[r2SCAN+U] CaNi2O4 (space group P-1): largest spin moment within a sphere = 0.97 μB
[r2SCAN+rVV10] Hg3AsSe4I (space group No. 186): field gradient Vzz (As) = -14.2 ×10²¹ V/m², field gradient's asymmetry (As) = 0.00, quadrupole coupling size (As) = 107 MHz, highest NQR line (As) = 53.4 MHz, field gradient Vzz (I) = 5.33 ×10²¹ V/m², field gradient's asymmetry (I) = 0.00
[r2SCAN meta-GGA] ScAg2Zn10 (space group Fmmm): electrons per atom (filled shells, Sc 3d) = 2.2, band centre from the Fermi level (filled shells, Sc 3d) = -1.39 eV, electrons per atom (filled shells, Ag 4d) = 9.8, band centre from the Fermi level (filled shells, Ag 4d) = -5.57 eV, electrons per atom (filled shells, Zn 3d) = 10, band centre from the Fermi level (filled shells, Zn 3d) = -7.68 eV
[r2SCAN meta-GGA] Pd4SrSi2 (space group No. 136): elastic constant (C11) = 169 GPa, elastic constant (C12) = 103 GPa, elastic constant (C13) = 114 GPa, elastic constant (C33) = 193 GPa, elastic constant (C44) = 65.8 GPa, elastic constant (C66) = 63.4 GPa
[r2SCAN+rVV10] SnMg3Se4 (space group No. 121): distance to the next valence band = 2.10 eV
[r2SCAN meta-GGA] LaRh2Zn3 (space group P6/mmm): volume = 17.4 Å³ per atom
[r2SCAN+rVV10] α-dipotassium tetrabromozincate: mean Bader basin volume (K) = 22.0 Å³, mean Bader basin volume (Zn) = 13.4 Å³, mean Bader basin volume (Br) = 41.4 Å³
[r2SCAN+rVV10] Sr2TlKBr6 (space group No. 146): formation energy = -2.00 eV per atom